We ran transition-state theory on r²SCAN+rVV10 on the reaction N-H* + Ru(tmm)(CO)3 → N-Ru(CO)3(tmm·H)* (Ru(tmm)(CO)3 = tricarbonyl(trimethylenemethane)ruthenium) at a full inhibitor layer of 1,2,4-triazole (bound by triazole + NH2* → C2H2N3* + NH3; 3.4 per nm²) on non-crystalline Si3N4 with 4.3 surface NH2 and 4.3 surface NH per square nanometer (1.16 nm² slab cell, gas phase at 10 Pa) (remark: not checked against measurements; an unconfirmed saddle; its edge-sharing tetrahedra may be unusually reactive; one patch of a glass that a learned potential made; the slab has a lower form; with estimated vibrations) and found that its log₁₀ of the Arrhenius prefactor for the surface reaction starting from the adsorbed state, in s⁻¹, at 250 °C is 13.2. When the reaction MoCl5 → MoCl4* + Cl* at a full inhibitor layer of acetic acid (bound by AcOH + OH* → C2H3O2* + H2O; 5.4 per nm²) on amorphous Al2O3 with 7.2 OH/nm² (1.11 nm² slab cell, gas phase at 10 Pa) is calculated with transition-state theory on r²SCAN+rVV10 (remark: not checked against measurements; from a constrained structure, not a true saddle; one patch of a glass that a learned potential made; the reference layer relaxed to a lower form; the slab has a lower form; with estimated vibrations), the log₁₀ of the Arrhenius prefactor for the surface reaction starting from the adsorbed state, in s⁻¹, at 400 °C is 13.2 and the common logarithm of the forward reaction rate coefficient (per second, from the adsorbed state) at 400 °C is -16.6.